First-principles data

Compound	Symmetry	Functional	Volume per atom [Å^3/atom]
cubic Ba₂AuP	Fm3̄m	r2SCAN meta-GGA	31